First-principles data

crystal  space group  case  method  remark  result
monoclinic tetraboron carbide  #8  interstitial lithium  r2SCAN  -  Bader charge of the Li atom in charge state +1 0.83 e
zincblende boron monophosphide  -  lithium substitutional on boron  r2SCAN  this charge state isn't settled  Bader charge of the Li atom in charge state 0 0.79 e